First-principles data

Crystal  Symmetry  Case  Method  Remark  Result
polar o-HfO2 with 6.25% of the cations replaced by Tm and 1.56% of the O sites left vacant as compensation  -  zero stress, one Hf30Tm2O63 special quasirandom structure (SQS)  DFT-LDA  not checked against measurements  ⟨ε∞⟩ 5.09
HfO2  Pca21  Sr on Hf's site next to Sr on Hf's site, charge 0, spin 1, about C1 symmetry, nucleus: O with 1 O at 2.07 Å and 4 Hf at 2.16 to 2.27 Å, 2.07 Å from the atom with the most spin  r²SCAN on HSE06 geometries  the electron may be partly the host's own; in a test radical the isotropic part was over 25% off the all-electron value  isotropic ¹⁷O hyperfine constant A_iso -45.5 MHz; anisotropic ¹⁷O hyperfine coupling constant b (A∥ = a + 2b) -27.9 MHz
gaseous Mo(SiCl3)F4  -  -  ωB97M-V//ωB97X-D3(BJ)  -  ground-state spin multiplicity 2
Ir(111) with no preadsorbed species  -  band of the antisymmetric Co-C stretch of CH bonded to two C and Co (2 modes per cell) at the reacting site after the step CoCp(CO)2 → Co(C5H5)(CO)* + CO*, in-plane cell area of 1.0 nm²  GGA-PBEsol  the product may have lower forms  mean bond length ⟨r⟩ of the stretching bonds 2.064 Å
amorphous-phase InGaZnO4  -  reaction In-O + NH3 → In-NH2 + H-O of one molecule with one In-O bond, reaction at one typical 2.14 Å bond, where the attacked In has 6 O ligands and the departing O binds 1 Ga and 2 In at 120° and 131° to that bond  transition-state theory on r²SCAN+rVV10  not checked against measurements; a learned potential made the glass; other bonds change too; the search is unsure in glasses with a metal; rough, as the saddle's unstable mode wasn't resolved; no tunnelling or back reaction  intrinsic rate constant at 400 °C with the molecule in place at the bond (log10 of the value in s⁻¹) 10.3; log₁₀ of the pseudo-first-order rate constant per bond in s⁻¹, in equilibrium with gas at 1 bar and 400 °C -11.6; intrinsic rate constant at 900 °C with the molecule in place at the bond (log10 of the value in s⁻¹) 11.4; log₁₀ of the pseudo-first-order rate constant per bond in s⁻¹, in equilibrium with gas at 1 bar and 900 °C -4.8
diamond-cubic Ge  -  Cu_{Ge} defect, at the measured lattice, charge -2, spin 1/2, about Cs symmetry, nucleus: Ge with 4 Ge at 2.45 to 2.46 Å, 4.1 Å from the atom with the most spin, mean of 2 alike  HSE  probably depends on the cell's size; sensitive to the k-mesh; the isotropic part lacks core polarization  ⁷³Ge isotropic HF parameter a -6.87 MHz; anisotropic ⁷³Ge hyperfine coupling constant b (A∥ = a + 2b) -1.93 MHz
(001)-oriented m-Hf0.5Zr0.5O2 (P21/c) between two rhodium (110) electrodes shorted to each other  -  8 cation planes thick, ordered alloy, clamped to the polar phase's lattice, twofold axis a along the polar phase's long axis, fcc Rh strained to fit the film, abrupt single-domain model  r²SCAN+rVV10  the same calculation in HSE06 missed its lab check  electron barrier height averaged over both interfaces 1.46 eV; (Φp,top + Φp,bottom)/2 2.88 eV
Hf(NH2)Br2(a) → HfBr2(a) + NH2(a), HfN(100), Hf/N termination  -  -  r²SCAN+rVV10//rev-vdW-DF2  this method puts whole depositions too far uphill  reaction energy with each species adsorbed separately 0.55 eV
gas-phase protonolysis TS for Ga(CH3)I2 + HI → GaI3 + CH4  -  singlet reaction channel  ωB97X-D3(BJ)  -  breaking gallium–carbon bond distance 2.07 Å; Mayer bond order of the scissile gallium–carbon bond 0.79; breaking hydrogen–iodine bond distance 1.82 Å; Mayer bond order of the scissile hydrogen–iodine bond 0.58; r_Ga–I (forming bond) 2.75 Å; Mayer bond order of the developing gallium–iodine bond 0.50
otherwise H-covered Si(001)-2×1  -  band of the antisymmetric deformation of GeH3 bonded to Ge (2 modes per cell) at the reacting site after the step GeH4(g) → GeH3* + H* (at the two atoms of one dimer (bare Ge and bare Ge)), 2.4 nm² cell  GGA-PBEsol  not checked against measurements; the product may have lower forms  infrared intensity I⊥ (per cell, field perpendicular to the surface plane) 2.5 km/mol
amorphous In-Zn oxide (In:Zn = 1:2)  -  In atom (bonded to 5 O at 2.07 to 2.19 Å), defect-free, quenched sample 3  HSE06 on r²SCAN geometries  such values missed their lab check, which had only other elements; a learned potential made the glass  ¹¹⁵In nuclear quadrupole coupling constant (C_Q) 303 MHz
the reaction Rh(acac)(cod)* + O* → Rh(cod)* + CH3C(O)2CHC(CH3)O* on Rh(211)  -  acac: acetylacetonate, cod: 1,5-cyclooctadiene  RPBE//rev-vdW-DF2  this method puts whole depositions too far uphill  reaction energy with each species adsorbed separately 0.30 eV
initial complex of PtF6 with TiCl4 on the gas-phase ligand-exchange pathway to PtClF5 + TiCl3F  -  on the triplet surface  r²SCAN-D4//ωB97X-D3(BJ)  not checked against measurements; strong spin-orbit coupling is left out  relative enthalpy ΔH at 298 K (isolated reactants taken as zero) -96.0 kJ/mol
interstitial F at the coincidence interface of B20 CoSi(001) with TiN(001)  -  one solute atom per 0.77 nm², matched at 4:9 surface cells, rotated by 0°, TiN strained by -2.4% and -2.4%  GGA-PBEsol  not checked against measurements; an idealized interface, with no sites tried inside the TiN; the interface was relaxed in a higher electronic state  segregation energy at the most stable site, relative to an interstitial site in bulk CoSi (negative = favourable) -4.65 eV
Co interstitial in a-Sc2O3  -  average of the lowest-energy sites of the cells  DD-PBE0 on r²SCAN geometries  not checked against measurements; a learned potential made the glass  (3+/2+) CTL above the VBM 1.96 eV; (2+/+) CTL above the VBM 3.69 eV; (+/0) CTL above the VBM 4.55 eV
the gas-phase protolysis Ti(CH3O)3F + CH3OH → Ti(CH3O)4 + HF  -  -  r²SCAN-D4//ωB97X-D3(BJ)  the same calculation in ωB97M-V missed its lab check on activation energies; the saddle lies below the separated products  H(TS) − H(separated reactants) at 298 K on the singlet (S = 0) surface 6.1 kJ/mol
clean (-111) facet of m-ZrO2  -  etch step *ZrCl + *O + HCl(g) → *ZrCl-Cl + *O-H, where Cl is shared with Zr (HCl splitting its H-Cl bond; once the site has reacted with 1 HCl), surface area of 1.33 nm² per cell  ωB97M-V//r²SCAN+rVV10  not checked against measurements; a barrierless path may exist; a higher saddle may lie on the way; no saddle was found  reaction barrier with respect to the path's starting point 0.25 eV
gas-phase ligand exchange TaH3Cp2 + AlCl3 → TaH2Cp2Cl + AlHCl2  -  -  PBE0-D3(BJ)//ωB97X-D3(BJ)  not checked against measurements; the saddle lies below the separated products  H(TS) − H(separated reactants) at 298 K on the singlet (S = 0) surface -4.0 kJ/mol
chlorine-passivated Si0.5Ge0.5(100)-2×1 surface with a single Cl bonded to every dimer atom  -  etch step H(g) → H (on the site's neighbour Si), with the surface's Si-Si parted (the first reaction of H• near the Ge-Si back bond of (*Ge)(*Si)(*SiCl)GeCl), near the site: one Si that starts bonded to Si at 2.35, Si at 2.37, Si at 2.38 and Ge at 2.41 Å, 1.22 nm² cell  r²SCAN+rVV10  one random arrangement of the alloy  interatomic distance between the newly bonded Si and H atoms in the product 1.50 Å
BN  F-43m  interstitial Ni, in the lowest form on its migration path  HSE  a rival form or path lies close; not checked against measurements  elastic dipole P at charge +2, Fermi level at the valence band maximum, with Pij = P δij (positive for expansion of the host) 35.4 eV
Ta(NMe2)5 adsorbed on bare In0.5Ga0.5As(110)  -  coverage 0.51 per nm², intact  RPBE-D3//r²SCAN+rVV10  the same calculation in r2SCAN+rVV10 missed its lab check; the alloy is an ordered stand-in  binding energy to the surface (negative if bound) -0.88 eV
gas-phase dissociation YCp2(SH) → YCp(SH) + Cp  -  -  B2GP-PLYP-D3(BJ)//ωB97X-D3(BJ)  not checked against measurements  D_0 4.81 eV
rhombohedral Ga2O3  No. 167  corundum lattice, sheared along [1-100] on the (0001) plane, remaining stresses kept at zero  HSE06 on r²SCAN geometries  the same calculation in r2SCAN missed its lab check  estimated ideal shear strength (ISS) at the peak strain from r2SCAN 8.93 GPa
B4 ZnO  -  Fe_{i} defect, charge state +3, 5 unpaired electrons, free-carrier scattering neglected, defect concentration 1 × 10²⁰ cm⁻³, directionally averaged  r²SCAN + T-matrix and Boltzmann transport  this method missed its lab check on dopants that give free carriers; the defect's scattering is probably a little low; leaves out scattering by the defect's spin or reorientation  lattice thermal conductivity suppression (1 − κL/κL,0) at 300 K 58 %; added lattice thermal resistivity Δ(1/κL) at 300 K 29 m K/kW
α-cristobalite SiO2(101) with a single-silanol density of 4.9 nm⁻²  -  reaction O-Hf(OiPr)3* → O-Hf(OH)(OiPr)2* + MeCH=CH2 (alkene elimination; following O-H* + Hf(OiPr)4 → O-Hf(OiPr)3* + iPrOH; the grafted Hf is bonded to one O and one OH of the surface), in-plane supercell area of 1.63 nm²  RPBE//r²SCAN+rVV10  not checked against measurements  reaction energy ΔE with the products at infinite separation 0.31 eV; reaction energy to the infinitely separated products, at the most favorable site found 0.28 eV; reaction energy excluding product desorption 0.38 eV; desorption energy of the gaseous byproduct -0.07 eV
α-Al2O3  R-3c  Os on Al's site, charge +1, spin 1, about C1 symmetry, nucleus: Al with 6 O at 1.85 to 1.97 Å, 3.3 Å from the atom with the most spin  r²SCAN on HSE06 geometries  not fully relaxed  quadrupole coupling constant CQ(²⁷Al) -1.33 MHz; local spin population from Voronoi analysis 0.006 electrons
aqueous cleavage of the Si-Si bond of Si(OSiH3)(SiH3)(OH)-SiH3 (a cluster model of silicon with oxygen) by F⁻  -  plus 3 explicit H2O, etchant conc. 1 M, proceeding associatively on a path other than the lowest found  ωB97M-V/C-PCM//B3LYP-D4  this method missed its lab check; rough, as a constrained structure stands in for a saddle  maximum Gibbs energy rise from the reactants or any minimum to a later transition state at 25 °C 32.8 kJ/mol
single Ag adatom on bare rutile TiO2(110)  -  -  HSE06+D3(BJ)//r²SCAN+rVV10  the same calculation in r2SCAN+rVV10 missed its lab check on metal adatoms; the program warned about an electronic state; may depend on the cell and k-mesh; depends on the slab's thickness  ΔE_ads from the free atom (negative = exothermic) -0.706 eV
gas-phase dissociative ionization e⁻ + SbCl2(NEtMe) → SbCl2 + NEtMe⁺ (rearranged) + 2 e⁻  -  -  r²SCAN-D4//ωB97X-D3(BJ)  not checked against measurements  thermochemical threshold Eth(0 K) 7.53 eV
Hf0.5Zr0.5O2 + 6.25 at.% Sn (cation basis), orthorhombic Pbca, antipolar  -  film constrained in plane to the (001) net of the polar phase, biaxially strained by 0%, own lowest-energy orientation, alloy modeled by one Hf15Zr15Sn2O64 SQS  GGA-PBEsol  not checked against measurements  pseudocubic short-axis length 5.009 Å; middle pseudocubic lattice parameter 5.033 Å; longest pseudocubic axis 5.248 Å
gaseous BCl2(PH3)  -  name: dichloro(phosphine)boron  binary-encounter-Bethe (BEB) theory on G0W0 levels//ωB97X-D3(BJ)  not checked against measurements  total electron-impact ionization cross section at 8 eV 0.264 Å²; total electron-impact ionization cross section at 10 eV 0.654 Å²; total electron-impact ionization cross section at 12 eV 1.20 Å²; total electron-impact ionization cross section at 15 eV 2.95 Å²; total electron-impact ionization cross section at 20 eV 6.42 Å²; total electron-impact ionization cross section at 30 eV 10.9 Å²
C diffusion along the Σ13 (320)[001] symmetric tilt grain boundary in fcc Cu  -  -  RPBE  the same calculation in r2SCAN missed its lab check  energy of substitutional C above the most favourable C configuration there 0.22 eV; energy of C in the interstitial position above its ground-state configuration there 0.00 eV